formula	system	method	remark	segregation energy from a substitutional site in bulk Mo (negative if bound) [eV]
F at the Σ19 (116)[1-10] symmetric tilt grain boundary in bcc Mo	most stable interstitial site, one solute atom per 0.61 nm²	DFT-r2SCAN	this method missed its lab check	-3.15